We ran HSE06 + SOC on positive charge carriers (holes) in Na₃RhN₆O₁₂ (No. 166) and found that its maximum PF/τ at room temperature is 23 ×10¹⁰ W/(m K² s), its maximum PF/τ at 600 K is 29 ×10¹⁰ W/(m K² s) and its maximum PF/τ at 900 K is 30 ×10¹⁰ W/(m K² s).